Simulation summary

Formula & Symmetry & Case & Method & Remark & Result & measured \\
\hline
monoclinic NbW2CN2 & C2 & - & PBEsol & - & a 6.354 Å; lattice parameter b 5.019 Å; c 4.063 Å & - \\
RbKSn8P6O24 & R3 & - & PBEsol & - & E_f -1.92 eV/atom & - \\
triclinic Ge2SnSiO8 & P1 & - & SevenNet-l3i5 (machine-learned potential) & - & ω_max(Γ) of the simulation cell 961.8 cm-1; GeSiO4–GeSnO4 mixing energy (C2 endmembers as reference) -0.207 meV per atom & - \\
orthorhombic WMoGeSi3 (010) & Amm2 & slab thickness = 9.1 Å & PBEsol & - & work function 4.38 eV & - \\
CaCrF4 & I4/mcm & Cl substituting for F, 1 in 16 & HSE06 & - & calculated widest gap in the density of states around E_F 4.151 eV; calculated ε(lowest unoccupied) − ε(highest occupied) 4.151 eV; net spin magnetic moment per cell 16 Bohr magnetons; largest atomic spin magnetic moment 3.725 Bohr magnetons & - \\
cubic W3Ni (111) & Pm-3m & slab thickness = 6.7 Å & optB88-vdW & doubtful: it includes the strain energy of another functional's geometry & surface energy γ 2.93 J m-2 & - \\
monoclinic ordered MoS0.5Se1.5 & Cm & freestanding sheet, 1-layer-thick film & PBE+D3(BJ) & doubtful & VBM depth below vacuum 5.25 eV & - \\
2H-gallium monophosphide (11-20) & - & slab thickness = 7.8 Å & HSE06@PBE & - & VBM depth below vacuum 5.98 eV & GaP (F-43m): ionisation energy 5.86 eV \\